Crystal; Space group; System; Functional; Average Poisson strain [%]
Ga4TeSe3; P3m1, no. 156; -1.5% uniaxial strain along [1-100]; PBE+D3(BJ); 0.363